DFT results

## Ga6AlAs3Sb4 in R3m
DFT (r2SCAN) results
density of states within about 0.4 eV of the Fermi level: 0.034 states/eV per atom

## MnFe2Pd3Ni6 in Pmm2, +2.4% biaxial strain in (001), no Poisson relaxation
DFT-PBEsol results
density of states within about 0.4 eV of the Fermi level: 0.827 states/eV per atom
spin polarisation near the Fermi level: -45.96 %
largest spin moment on one atom: 3.530 μB
energy relative to the unstrained cell: 18.09 meV/atom
mean in-plane stress, positive in tension: 9.512 GPa

## Ti2O3 in P-31c
DFT-PBE results
density of states within about 0.4 eV of the Fermi level: 0.647 states/eV per atom
spin polarisation near the Fermi level: 10.37 %
largest spin moment on one atom: 0.223 μB
energy relative to the Pnma structure: 51.52 meV/atom

## NbW2CN2 in P3m1
DFT-PBEsol results
density of states within about 0.4 eV of the Fermi level: 0.513 states/eV per atom

## YVSe2Te2 in P-6m2
PBE+D3(BJ) results
density of states within about 0.4 eV of the Fermi level: 0.701 states/eV per atom
largest spin moment on one atom: 1.554 μB

## Mo5Si3 in I4/mcm, in the Mo5Ge3 lattice
DFT (r2SCAN) results
density of states within about 0.4 eV of the Fermi level: 0.637 states/eV per atom

## TaNbCN in P-6
DFT-PBE results
density of states within about 0.4 eV of the Fermi level: 0.369 states/eV per atom

## CuZn5O6 in Cm
DFT-PBE results
remark: doubtful
density of states within about 0.4 eV of the Fermi level: 0.266 states/eV per atom
spin polarisation near the Fermi level: -62.94 %
largest spin moment on one atom: 0.568 μB

## HfZrTa2Te8 in P2/m, +2.4% [010] uniaxial strain, lateral dimensions fixed
DFT (LDA) results
density of states within about 0.4 eV of the Fermi level: 0.486 states/eV per atom

## PtPd2Ni5Si8 in Pm
r2SCAN+rVV10 results
density of states within about 0.4 eV of the Fermi level: 0.257 states/eV per atom

## AgCu2Sb in P3m1
PW91 results
density of states within about 0.4 eV of the Fermi level: 0.341 states/eV per atom

## MoReS4 in P-3m1
DFT (LDA) results
density of states within about 0.4 eV of the Fermi level: 0.447 states/eV per atom

## HfWN2 in P-6
MS2 results
density of states within about 0.4 eV of the Fermi level: 0.153 states/eV per atom

## CoPt2Ni3Si6 in P4mm, -1% biaxial strain in the (001) plane
DFT (r2SCAN) results
density of states within about 0.4 eV of the Fermi level: 0.248 states/eV per atom

## Ta3V8W in R3m, +2.4% biaxial strain in the (0001) plane
DFT-PBEsol results
density of states within about 0.4 eV of the Fermi level: 0.843 states/eV per atom

## TaPI in P3m1
DFT (LDA) results
remark: doubtful
density of states within about 0.4 eV of the Fermi level: 0.512 states/eV per atom

## Cd2Mn2O7 in Fd-3m
DFT-PBEsol results
density of states within about 0.4 eV of the Fermi level: 0.445 states/eV per atom
spin polarisation near the Fermi level: 94.88 %
largest spin moment on one atom: 2.106 μB

## VSnSe4 in P-3m1, uniaxial strain ε = +2% along [11-20]
DFT-PBEsol results
density of states within about 0.4 eV of the Fermi level: 0.499 states/eV per atom
spin polarisation near the Fermi level: 70.62 %
largest spin moment on one atom: 1.301 μB

## Sn3ReS6Se2 in P3m1
vdW-DF-cx results
density of states within about 0.4 eV of the Fermi level: 0.283 states/eV per atom

## Mn3PtTe4 in C2/m, AFM, alternating (010) planes
DFT (LDA) results
density of states within about 0.4 eV of the Fermi level: 0.855 states/eV per atom
largest spin moment on one atom: 3.250 μB
energy relative to the ferromagnetic start: 4.66 meV per Mn atom

## WSnSi in Cm
DFT (r2SCAN) results
density of states within about 0.4 eV of the Fermi level: 0.202 states/eV per atom

## HfZrH4 in Fd-3m
TPSS results
density of states within about 0.4 eV of the Fermi level: 0.341 states/eV per atom

## Co3NiFe8 in Pm-3m
DFT-PBE results
density of states within about 0.4 eV of the Fermi level: 0.791 states/eV per atom
spin polarisation near the Fermi level: -62.09 %
largest spin moment on one atom: 2.790 μB

## Pt2Mo2SeTe7 in Pm
r2SCAN+SOC results
density of states within about 0.4 eV of the Fermi level: 0.364 states/eV per atom

## θ-Al2Cu
optB86b-vdW results
density of states within about 0.4 eV of the Fermi level: 0.346 states/eV per atom

## Ta2Nb3MoC6 in P3m1, -3% biaxial strain in (11-20), no Poisson relaxation
PW91 results
density of states within about 0.4 eV of the Fermi level: 0.348 states/eV per atom

## Ta6WSi7 in C2/m
DFT (r2SCAN) results
density of states within about 0.4 eV of the Fermi level: 0.335 states/eV per atom

## ZrTiN2 in P2/m, uniaxial strain ε = +1.2% along [001]
DFT-PBEsol results
density of states within about 0.4 eV of the Fermi level: 0.375 states/eV per atom
energy relative to the unstrained cell: 1.730 meV/atom
uniaxial stress, positive in tension: 4.443 GPa

## Ga5AlN5As in Cm
DFT (r2SCAN) results
density of states within about 0.4 eV of the Fermi level: 0.045 states/eV per atom

## PdNi2Si3 in P4mm
TPSS results
density of states within about 0.4 eV of the Fermi level: 0.278 states/eV per atom

## Ti5Ga4 in P63/mcm
DFT-PBEsol results
density of states within about 0.4 eV of the Fermi level: 1.042 states/eV per atom

## W3MoGe2Si6 in C2/m
DFT-PBE results
density of states within about 0.4 eV of the Fermi level: 0.168 states/eV per atom